Computed values

crystal; system; method; remark; electronic reaction energy [eV]; reaction free energy with each gas at 1 bar (200 °C) [eV]; reaction free energy with each gas at 1 bar (300 °C) [eV]; reaction free energy with each gas at 1 bar (400 °C) [eV]
reaction Ru(CH2CHCH2)2(cod)(g) + 28 N2O(g) → Ru(s) + 14 CO2(g) + 11 H2(g) + 28 N2(g); cod: 1,5-cyclooctadiene; optB88-vdW//rev-vdW-DF2; this method missed its lab check, putting depositions too far uphill; -65.21; -84.69; -88.07; -91.53
reaction 3 [AlH(CH3)2]2(g) + 1/2 [ScI3]2(g) → Al3Sc(s) + 3 AlI(g) + 3 H2(g) + 12 CH3(g); -; rev-vdW-DF2; this method missed its lab check, putting depositions too far uphill; 27.93; 17.13; 15.17; 13.23
reaction MoHCp(CO)3(g) + 5 H2O(g) → Mo(s) + 8 CO(g) + 8 H2(g); -; RPBE//rev-vdW-DF2; this method missed its lab check, putting depositions too far uphill; 9.56; 1.36; 0.02; -1.33
reaction TiSi2(s) + SiCl4(g) → 3 Si(s) + TiCl4(g); -; r2SCAN+rVV10//rev-vdW-DF2; this method missed its lab check, putting depositions too far uphill; -0.23; -0.30; -0.32; -0.34
reaction 19/6 NiAl(s) + NiCl2(g) → 5/6 Ni5Al3(s) + 2/3 AlCl3(s); -; r2SCAN+rVV10//rev-vdW-DF2; this method missed its lab check, putting depositions too far uphill; -3.54; -2.46; -2.25; -2.04
reaction SiH2Cl2(g) → 1/2 Si(s) + 1/2 SiCl4(g) + H2(g); -; optB88-vdW//rev-vdW-DF2; not checked against measurements; -0.08; -0.26; -0.29; -0.32
reaction 3 RhCp(CO)2(g) + 4 SiH3N(CH3)2(g) → Rh3Si4(s) + 3 CpH(g) + 4 CH3NCH2(g) + 6 CO(g) + 13/2 H2(g); -; rev-vdW-DF2; this method missed its lab check, putting depositions too far uphill; 4.34; -4.38; -5.98; -7.57
reaction 1/2 [RhCl(CO)2]2(g) + 1/4 [AlH(CH3)2]2(g) → Rh(s) + 1/2 Al(CH3)Cl2(g) + 2 CO(g) + 1/2 CH4(g); -; r2SCAN+rVV10//rev-vdW-DF2; this method missed its lab check, putting depositions too far uphill; 0.43; -1.15; -1.45; -1.75
reaction [RuF5]2(g) + 11 SiH2I2(g) → Ru2Si3(s) + 5/2 SiF4(g) + 11/2 SiI4(g) + 11 H2(g); -; rev-vdW-DF2; this method missed its lab check, putting depositions too far uphill; -23.40; -26.26; -26.79; -27.33
reaction IrCl(CO)3(g) + 1/4 [AlH(CH3)2]2(g) → Ir(s) + 1/2 Al(CH3)Cl2(g) + 3 CO(g) + 1/2 CH4(g); -; optB88-vdW//rev-vdW-DF2; this method missed its lab check, putting depositions too far uphill; 0.67; -1.22; -1.58; -1.94
the reaction Nb(CH3)3Cl2(g) + 3 SiH3CH3(g) → NbSi2(s) + SiCl2(g) + 3/2 H2(g) + 6 CH4(g); -; RPBE//rev-vdW-DF2; this method missed its lab check, putting depositions too far uphill; -4.10; -6.01; -6.45; -6.88
reaction TiCpCl3(g) + 3/2 [AlCl3]2(g) + 9/2 H2(g) → TiAl(s) + AlCp(g) + AlCl3(g) + 9 HCl(g); -; rev-vdW-DF2; this method missed its lab check, putting depositions too far uphill; 12.65; 9.64; 9.04; 8.45
reaction Ni(tmeda)Cl2(g) + 2/3 Si3H8(g) → NiSi(s) + tmeda(g) + SiCl2(g) + 8/3 H2(g); tmeda: tetramethylethylenediamine; r2SCAN+rVV10//rev-vdW-DF2; this method missed its lab check, putting depositions too far uphill; 0.23; -1.89; -2.28; -2.67
the reaction Ti(N(CH3)2)2Cl2(g) + 11/3 Al(CH3)3(g) + 9/2 H2(g) → Al3Ti(s) + 2/3 AlCl3(g) + 2 CH3NCH2(g) + 11 CH4(g); -; r2SCAN+rVV10//rev-vdW-DF2; this method missed its lab check, putting depositions too far uphill; -5.17; -6.30; -6.65; -6.97
reaction Ta((CH3)3CN)(N(CH3)2)3(g) + 3/2 [Al(N(CH3)2)3]2(g) → Al3Ta(s) + CH3C(CH2)CH3(g) + 13/2 HN(CH3)2(g) + 9/2 CH3NCH2(g) + 2 HCN(g) + 3/2 H2(g); -; optB88-vdW//rev-vdW-DF2; this method missed its lab check, putting depositions too far uphill; 15.91; 4.83; 2.75; 0.68
reaction 12/7 Ni2Si(s) + Ni(CH2CHCH2)Cp(g) → 1/7 Ni31Si12(s) + 11/2 C(s) + 5/2 CH4(g); -; RPBE//rev-vdW-DF2; this method missed its lab check, putting depositions too far uphill; -3.77; -4.51; -4.65; -4.78
reaction 8 Al(C2H5)3(g) + RuCl2(CO)3(g) → RuAl6(s) + 2 AlCl(g) + 12 C2H4(g) + 12 C2H6(g) + 3 CO(g); -; optB88-vdW//rev-vdW-DF2; this method missed its lab check, putting depositions too far uphill; 3.11; -9.67; -12.15; -14.56
reaction Ni(CH2CHCH2)Cp(g) + 2 SiH3N(CH3)2(g) → NiSi2(s) + CpH(g) + CH3CHCH2(g) + 2 HN(CH3)2(g) + H2(g); -; rev-vdW-DF2; this method missed its lab check, putting depositions too far uphill; -1.87; -2.86; -3.11; -3.35
reaction 2 Ir(CH2CHCH2)(CO)3(g) + 9 AlH(CH3)2(g) → Ir2Al9(s) + 12 C2H2(g) + 6 CO(g) + 49/2 H2(g); -; optB88-vdW//rev-vdW-DF2; this method missed its lab check, putting depositions too far uphill; 29.57; 8.31; 4.74; 1.14
reaction 5 RhF6(g) + 13 SiH3CH3(g) → Rh5Si3(s) + 10 SiF3CH3(g) + 39/2 H2(g) + 3 CH3(g); -; rev-vdW-DF2; this method missed its lab check, putting depositions too far uphill; -77.34; -85.87; -87.48; -89.12
reaction Cu(acac)2(g) + 4 Al(C2H5)3(g) → CuAl2(s) + 2 Al(C2H5)2(acac)(g) + 8 C2H4(g) + 4 H2(g); acac: acetylacetonate; RPBE//rev-vdW-DF2; this method missed its lab check, putting depositions too far uphill; 1.13; -5.20; -6.30; -7.39
TiBr4(g) + Si3H8(g) → TiSi(s) + 2 SiBr2(g) + 4 H2(g); -; RPBE//rev-vdW-DF2; this method missed its lab check, putting depositions too far uphill; 2.80; 0.36; -0.10; -0.56
reaction Co(acac)3(g) + 2 SiH3Cl(g) → CoSi2(s) + 2 CH3CCH(g) + 3 CH2CO(g) + 3 CO(g) + 11/2 H2(g) + 2 HCl(g); acac: acetylacetonate; RPBE//rev-vdW-DF2; this method missed its lab check, putting depositions too far uphill; 10.91; 0.46; -1.39; -3.25
reaction 1/2 NiSi(s) + SiH2I2(g) → 1/2 NiSi2(s) + 1/2 SiI4(g) + H2(g); -; rev-vdW-DF2; not checked against measurements; -0.11; -0.29; -0.32; -0.36